Simulation summary

H interstitial in amorphous In-Ta-O (In:Ta = 5:1) (averaged over sites) was studied in DD-PBE0 (remark: a learned potential made the glass; not checked against measurements; single trapped electrons weren't searched, and may be lower in hybrids; some of its traps are shallow in r2SCAN, and may ionise in a larger cell), where its E_c − ε(+/−) equals -0.23 eV and its thermodynamic transition level ε(+1/-1) measured downwards from the CBM, after any downhill hop in each charge state equals -0.27 eV.
Within r²SCAN, an O atom (bonded to 4 In; 3.59 Å from the defect) at an O vacancy holding one H (charge +1; as H on metal; the missing O was bonded to 4 In; nearest metals In at 2.0 Å, In at 2.1 Å, In at 2.2 Å, In at 2.9 Å and In at 3.5 Å) in non-crystalline In2O3 (remark: not checked against measurements; a learned potential made the glass; without the cell's charged background, about 0.2 eV higher per unit of positive charge; with the core hole its sign may differ) is found to have an O 1s binding energy shift in the initial-state approximation, relative to the O mean in the pristine film of -0.40 eV and an O 1s BE shift (initial state only, same atom, defective minus pristine) of -0.03 eV.
H_i-C_O in ordered Hf0.5Zr0.5O2 (space group Pc, monoclinic) (on the O sublattice with 2 Hf and 2 Zr neighbours, average bond length 2.19 Å, total magnetization 1 μB for q = 0 and 0 μB for q = -1, in a metastable structure at q = 0) was studied in HSE06 + one-dimensional multiphonon theory (remark: one charge is never the lowest (negative U); the host also self-traps holes; from an extrapolated curve; other routes probably dominate; such values missed their lab check badly, and real capture can be far faster), where its σ_p (direct multiphonon, 300 K, q = -1) equals 6.4e-19 cm², its σ_p (direct multiphonon, 150 K, q = -1) equals 1.8e-19 cm², its σ_p (direct multiphonon, 450 K, q = -1) equals 3.2e-18 cm², its C_p (300 K, direct multiphonon capture, defect charge q = -1 before capture) equals 4.7e-12 cm³/s and its E_a(σ_p) near 300 K, q = -1 before capture equals 0.09 eV.
Within DD-RSH-CAM, the point defect Ir_Al in ordered Ga0.5Al0.5Sb (space group P-4m2, tetragonal) (alloy with ordered site occupancies) (remark: a lower state may be missing) is found to have a zero-phonon line energy E_ZPL for capture of a hole by the defect with charge -1 of 0.75 eV, a relaxation energy for hole capture in charge state -1 of 0.14 eV, a ⟨ħω⟩ (h⁺ capture, initial q = -1) of 17 meV, a lower limit of the Huang-Rhys parameter for hole capture at q = -1 of 8.1, a crossing-point barrier for nonradiative multiphonon hole capture by the center in charge state -1 of 0.70 eV and a luminescence peak if a centre of charge -1 captures a hole radiatively of 0.62 eV.
Within DD-PBE0 on HSE06 geometries, Zr_Y-Hf_Y in cubic Y2O3 (charge +1, spin 1/2, on the Y site with 6 O at a mean 2.28 Å and the Y site with 6 O at a mean 2.28 Å, about C1 symmetry, nucleus: O with 1 Hf at 2.09 Å, 1 Zr at 2.21 Å and 2 Y at 2.37 to 2.44 Å, 2.21 Å from the atom with the most spin) is found to have an isotropic ¹⁷O hyperfine constant A_iso of -13.6 MHz, an A_dip(¹⁷O) (A∥ = A_iso + 2A_dip) of -4.19 MHz, a ¹⁷O quadrupole coupling constant of 0.85 MHz and a site spin magnetisation (Voronoi-cell integration) of 0.075 electrons.
Within r2SCAN with half a core hole, an O atom (neighbours Ga at 1.86 Å (which has 4 O), Ga at 1.90 Å (4 O), Zn at 2.05 Å (4 O), Zn at 2.10 Å (4 O)) in amorphous 1:3:6 indium-gallium-zinc oxide (defect-free quenched configuration #8, spectral broadening 1 eV, measured ZnO peak used as the energy calibration standard) (remark: such values missed their lab check; a learned potential made the glass) is found to have an O K-edge absorption onset at a cross section of 0.25 Mb of 533.55 eV, an absorption-weighted mean photon energy ⟨E⟩ at the O K edge from 528 to 548 eV of 539.04 eV and an O K-edge absorption peak energy (single peak) of 537.9 eV.
Within r²SCAN, an In atom (with a share of the trapped electrons; neighbours O at 2.11, 2.19, 2.24 and 2.30 Å; nearest metal Ga at 2.62 Å; 3.51 Å from the defect) at an O vacancy holding one H (charge -1; as H on metal; the missing O was bonded to 3 Ga; nearest metals Ga at 1.9 Å, Ga at 2.1 Å, Ga at 2.2 Å, Ga at 3.2 Å and Ga at 3.3 Å) in amorphous In-Ga-O with In:Ga = 1:5 (remark: such values missed their lab check, which had only other elements; a learned potential made the glass; metals trap two of the electrons, and in HSE06 such forms are almost never as stable as charge +1) is found to have a quadrupole coupling constant C_Q of ¹¹⁵In of 342 MHz and an EFG tensor asymmetry of 0.33.
O on C's site next to a vacancy of C in C (space group Fd-3m) (net spin 3 μB at charge -1 and 2 μB at charge -2) was studied in HSE06 (remark: the spin is unsure; a lower electronic state was found; from an extrapolated curve; such barriers missed their lab check, and real ones can be far lower), where its classical electron trapping barrier from configuration-coordinate potential energy curves, defect charge -1 before capture equals 0.03 eV.
the elementary step cyclo[CH2CH2CH2CHCH]_ads → cyclo[CH2CH2CHCHCH]_ads + H_ads at the Al-terminated Ni2Al3(10-11) surface was studied in harmonic transition-state theory on RPBE//rev-vdW-DF2, where its log10 k_fwd (s⁻¹) at 200 °C equals 2.8, its log10 k_fwd (s⁻¹) at 300 °C equals 4.6, its log10 k_fwd (s⁻¹) at 400 °C equals 5.9, its log10 of the reverse rate constant in s⁻¹ at 300 °C, per site at unit coverages equals 4.7 and its log₁₀ of the surface reaction probability per collision from the gas phase at 300 °C equals -6.5.
pristine rutile SnO2(110) after adsorption of 3.1 HBr/nm² (cell area 1.29 nm²) was studied in r2SCAN+rVV10 (remark: sensitive to the slab's thickness), where its mean net atomic charge (Bader) of added H with 1 O neighbors equals 0.62 e and its average H–O bond length of added H bonded to 1 O equals 0.979 angstrom.
Within optB88-vdW//rev-vdW-DF2, the reaction Si2Cl6* → 2 SiCl3* on Co/Si-terminated CoSi(100) precovered with 0.6 iPr-dad per nm² (1.56 nm² cell, iPr-dad: 1,4-diisopropyl-1,4-diazabutadiene) (remark: the same calculation in rev-vdW-DF2 missed its lab check on clean surfaces' barriers; the saddle is mainly another motion than the bond's breaking; further bonds break past the saddle) is found to have an apparent activation barrier, referenced to the gas-phase reactant of -1.60 eV.
Within HSE06+D3(BJ), V_O near the a-SiO2/1L-MoS2 interface (interface 2, 4.0 Å into a-SiO2, site CN = 2 (Si), ε_F at VBM of ML-MoS2, μ set by the O2 molecule) (remark: one site in one model; not checked against measurements) is found to have an E^f (q = +2) of 6.45 eV, an E^f (q = +1) of 6.31 eV and an E^f (q = 0) of 5.75 eV.
Within r2SCAN+rVV10, the reaction O-Si(OEt)3* + NH2 → O-Si(OEt)2(OCHMe)* + NH3 (hydrogen abstraction by a radical; following O-H* + Si(OEt)4 → O-Si(OEt)3* + EtOH; the grafted Si is bonded to one O of the surface) on (101)-oriented alpha-cristobalite SiO2 with a silanol number of 4.9 OH/nm2 (all single silanols) (simulation cell of area 1.63 nm²) is found to have a pre-reaction HOMO level of the slab relative to E_vac of -7.14 eV, a vacuum-referenced LUMO level of the slab prior to the reaction of -1.09 eV and a transition-state shift in the cell's outward dipole with respect to the surface before the reaction step of -0.24 e Å.
Within r2SCAN on HSE06 geometries, Li_Ga-In_Ga in wurtzite GaN (space group P63mc, hexagonal) (charge 0, spin 1, about C1 symmetry, nucleus: N with 3 Ga at 1.94 to 1.96 Å and 1 Li at 2.26 Å, with the most spin) (remark: in a test radical the isotropic part was over 25% off the all-electron value) is found to have a ¹⁴N isotropic hyperfine coupling constant of 21.0 MHz and a dipolar hyperfine coupling T of ¹⁴N (A∥ = A_iso + 2T) of 14.9 MHz.
Within optB88-vdW//rev-vdW-DF2, the decomposition of surface-bound CF2O to surface-bound CF2 and oxygen adatom on Rh(100) (remark: not checked against measurements) is found to have an energy change of the surface reaction, each species adsorbed on its own of -0.09 eV.
SiGe (F-43m) with Mn on 3.12% of the Si sites (7.3×10²⁰ cm⁻³) (ordered alloy, periodic array of neutral dopants, at the undoped r2SCAN lattice, no spin-orbit coupling) was studied in LAK on r2SCAN geometries (remark: not checked against measurements; its carriers are neither clearly free nor bound; the valence band edge is ill-defined), where its Mn d-band center (minority spin, in the conduction band) relative to the valence band maximum equals 1.84 eV, its onset of the minority-spin Mn d-derived conduction-band states above the VBM equals 1.39 eV, its upper edge of the minority-spin Mn d resonance in the conduction band relative to the VBM equals 2.57 eV, its filling of the minority-spin CB level with Mn d character equals 0.0 % and its fraction on the manganese atom of the minority-spin Mn d level in the conduction band equals 48 %.
Within r²SCAN, an isolated 0.66 nm thick (112) slab of NbP (space group I41md, tetragonal) (6 atomic planes, asymmetric terminations, Nb-terminated upper surface with an ordered array of 3.4 H adatoms per nm², 300 K, current parallel to [11-1]) (remark: not checked against measurements; very sensitive to the Fermi level) is found to have a ballistic electrical conductance per unit transverse length of 1.76 G₀/nm, a ballistic Landauer conductance per cross-sectional area G/A of 0.208 ×10¹⁵ S/m², a ballistic conductance per unit area relative to bulk of 5.89 and an electrical conductivity normalized to the bulk value for the same constant relaxation time of 3.59.
Within rev-vdW-DF2//r2SCAN+rVV10, the reaction Ca(OCH3)2* + 2 H* (on O) → Ca vacancy holding 2 H + Ca(OCH3)2(g) at a top Ca atom (originally bonded to 5 O) on bare CaO(100) (1.37 nm² cell) (remark: not checked against measurements) is found to have a desorption energy (E_des) of the etch product of 3.86 eV.
Within HSE06, magnesium and molybdenum co-doped ZrO2, monoclinic P21/c polymorph, 6.25% and 6.25% of cation sites respectively (zero pressure, one Zr28Mg2Mo2O64 SQS) (remark: not checked against measurements) is found to have a theoretical energy gap (counting any defect levels) of 3.35 eV.
An Al atom (bonded to H and 2 C) of intact adsorbed AlHMe2 on bare Ir(111) (coverage 0.98 per nm²) was studied in r2SCAN ΔSCF on r2SCAN+rVV10 geometries (remark: its lab check passed, but had no case like this; its calibration, in a metal, may not carry over; at best metastable, as a reacted form is lower; a charge-transfer final state, so the main line may lie higher), where its BE(Al 2p3/2) relative to the Fermi edge with single-line experimental calibration equals 73.28 eV.
The reaction O-ZnCl* + H2O → O-Zn(OH)* + HCl (co-reactant's ligand exchange; following O-H* + ZnCl2 → O-ZnCl* + HCl; the grafted Zn is bonded to one O and one OH of the surface) on wurtzite-structure ZnO(0001), hydroxylated, with a bridging OH density of 5.6 nm⁻² (simulation cell of area 1.08 nm²) was studied in RPBE//r2SCAN+rVV10 (remark: r2SCAN+rVV10 missed its lab check on barriers; a higher saddle may lie on the way; a lower path may exist; other bonds change too; the barrier may be largely the molecule's release from another site; the polar slab has an unscreened field; the products lie above the transition state; the reference surface relaxed to a lower form; the saddle covers only part of the step; the surface rearranged as it relaxed), where its E_act (adsorbed reactants → TS) equals 1.09 eV, its TS energy relative to isolated reactants equals 0.28 eV and its overall E_a (max. rise from any state to a later state, incl. desorption) equals 1.82 eV.
A Zr atom (in C9H17N2Zr; bonded to 2 N and 5 C, and to O of the surface) of the adsorbed product of the step O-H* + ZrCp(NMe2)3 → O-Zr(C5H5)(NMe2)2* + HNMe2 on OH/H-terminated Ge(100)-(2×1) (one of each per dimer, all OH on the same side of the dimer row) (adsorbed at a surface density of 0.78 × 10¹⁴ per cm²) was studied in PBEsol ΔSCF on r2SCAN+rVV10 geometries (remark: its lab check passed, but had no case like this; its calibration, in a metal, may not carry over; the product may have lower forms; less sure for a transition metal in a compound), where its Zr 3d5/2 binding energy (referenced to the vacuum level of the adsorbate-free surface, calibrated to one measured line) equals 184.90 eV.
A C atom (bonded to 3 H and In; C-In 2.19 Å) of intact adsorbed InMe3 on amorphous HfO2 surface at a coverage of 6.7 F atoms per nm² (adsorbed at a surface density of 0.84 × 10¹⁴ per cm²) was studied in HSE06 ΔSCF on r2SCAN+rVV10 geometries (remark: not checked against measurements; one small patch, and a learned potential made the glass; the surface is metastable, as it has a lower form), where its shift in carbon 1s binding energy from that of carbon bonded to 3 H and In in trimethylindium vapour equals -0.16 eV.
bond cleavage in adsorbed MoOI2 yielding MoOI* + I* on the Mo/Si termination of tetragonal MoSi2(110) was studied in optB88-vdW//rev-vdW-DF2 (remark: this method puts whole depositions too far uphill), where its energy change of the surface reaction, each species adsorbed on its own equals 0.36 eV.
Within LAK on r2SCAN geometries, a Ga atom (bonded to 5 O at 1.88 to 2.01 Å) in amorphous Ga-Zn-O with Ga:Zn = 2:1 (defect-free, melt-quenched sample 4) (remark: such values missed their lab check; a learned potential made the glass) is found to have a ⁷¹Ga QCC (C_Q) of 15.1 MHz.
A Ga atom (bonded to 4 O at 1.81 to 1.90 Å) in non-crystalline Ga2O3 (defect-free, melt-quenched sample 7) was studied in r2SCAN with semicore states (remark: such values missed their lab check; a learned potential made the glass), where its ⁷¹Ga QCC (C_Q) equals 16.3 MHz.
Within PBEsol on HSE06 geometries, Y on Al's site next to Zn on Al's site in alpha-Al2O3 (space group R-3c) (charge +2, spin 3/2, about C1 symmetry, nucleus: O with 3 Al at 1.90 to 1.96 Å, 2.81 Å from the atom with the most spin) (remark: the ground state is unsure) is found to have an isotropic ¹⁷O hyperfine constant A_iso of -9.41 MHz, an A_dip(¹⁷O) (A∥ = A_iso + 2A_dip) of -27.6 MHz, a ¹⁷O quadrupole coupling constant of -7.46 MHz and a site spin magnetisation (Voronoi-cell integration) of 0.531 electrons.
The reaction N-H* + PO(OMe)3 → N-PO(OMe)2* + MeOH (first ligand exchange) on β-Si3N4(0001) with NH2 at 6.0 × 10¹⁴ cm⁻² and NH at 6.0 × 10¹⁴ cm⁻² (simulation cell of area 1.50 nm²) was studied in HSE06-D3(BJ)//r2SCAN+rVV10 with a CCSD(T) cluster correction (remark: r2SCAN+rVV10 missed its lab check on barriers), where its E_act (adsorbed reactants → TS) equals 1.86 eV, its TS energy relative to isolated reactants equals 1.18 eV, its transition-state energy relative to the adsorbed products equals 1.91 eV and its overall E_a (max. rise from any state to a later state, incl. desorption) equals 1.86 eV.
Within PW6B95-D3(BJ)//ωB97X-D3(BJ), gaseous MoClF3 (remark: the singlet is spin-contaminated, so the true gap may be twice this) is found to have a relative energy of the singlet (triplet taken as zero) of 36.0 kJ/mol.
Within r²SCAN, cleavage on the (111) plane of PbTe (space group Fm-3m) (cut between atomic planes 1.89 Å apart, with Te outermost on one side and Pb on the other) (remark: on a k-mesh that may miss the band edges) is found to have a theoretical E_g (rigid opening δ = 1.05 Å) of 0.46 eV, a theoretical E_g (rigid opening δ = 1.4 Å) of 0.11 eV, a theoretical E_g (rigid opening δ = 1.9 Å) of 0.00 eV, a theoretical E_g (rigid opening δ = 2.6 Å) of 0.00 eV and a theoretical E_g (rigid opening δ = 3.6 Å) of 0.00 eV.
O_i near the interfaces of the ZrO2/SiO2/Si(001) stack (0.2 Å into the amorphous SiO2 from interface 3, the second interface of SiO2 with ZrO2, bonded to 1 O + 2 Zr at charge 0, bonded to 2 Zr at charge -2) was studied in TASK (remark: one site in one model; one charge is only metastable; the defect moves or rebonds away from this site; not converged with the cell's size; its depth differs with its charge; the same calculation in HSE06 missed its lab check), where its (0/-1) charge transition level above the Si VBM equals -1.11 eV, its (0/-2) charge transition level above the Si VBM equals -1.25 eV and its (-1/-2) charge transition level above the Si VBM equals -1.40 eV.
O_i-Al_Ga in ZnGaInO4 (space group P2/m, monoclinic) (ordered-cation model, N↑ − N↓ equivalent to 1 μB at q = +1 and 0 μB at q = 0) was studied in HISS (remark: such values missed their lab check), where its reorganisation energy λ for q = +1, starting at the q = 0 equilibrium geometry equals 1.43 eV, its Huang–Rhys factor in charge state +1, starting from the geometry of charge state 0 equals 39, its accepting-mode phonon energy ħΩ for charge state +1, along the +1/0 configuration coordinate equals 33 meV, its reorganisation energy λ for q = 0, starting at the q = +1 equilibrium geometry equals 1.67 eV, its Huang–Rhys factor in charge state 0, starting from the geometry of charge state +1 equals 44 and its accepting-mode phonon energy ħΩ for charge state 0, along the +1/0 configuration coordinate equals 35 meV.